Calculated properties

crystal & space group & method & mean atomic volume [Å³ per atom] \\
\hline
CsBa(BH$_4$)$_3$ & P2$_1$2$_1$2 & DFT-r2SCAN & 12.5 \\
Sc6IrZn5 & Cmmm & DFT-r2SCAN & 18.1 \\